First-principles data

Formula  Case  Functional  Remark  net unpaired electron count at an internuclear distance of 0.6 Å  net unpaired electron count at an internuclear distance of 0.7 Å  net unpaired electron count at an internuclear distance of 0.9 Å  net unpaired electron count at an internuclear distance of 1.8 Å  net unpaired electron count at an internuclear distance of 2 Å
isolated Hf⁰–Hg⁰ atom pair  spin-polarized (unrestricted), lowest state found  scalar-relativistic ωB97M-V  unlike r2SCAN's  0.00  0.00  2  2  2